formula	case	functional	remark	distance from the projectile to the nearest atom at 0.8 fs [angstrom]	distance from the projectile to the nearest atom at 5 fs [angstrom]	distance from the projectile to the nearest atom at 9.2 fs [angstrom]	distance from the projectile to the nearest atom at 13.4 fs [angstrom]	distance from the projectile to the nearest atom at 17.8 fs [angstrom]	distance from the projectile to the nearest atom at 21.5 fs [angstrom]
initially bare Si(100), with buckled dimers (p(2×2)), after adding 13.5 F per nm²	one impact of a neutral 50 eV Ar atom, incident along the normal, on a line that passes 1.99 Å from F 0.9 Å above the top and 1.23 Å from F 0.2 Å below the top, slab at 0 K, depths below the host's highest atom, negative above it	r²SCAN molecular dynamics	one trajectory, not a mean	3.26	2.78	2.37	2.11	1.75	1.62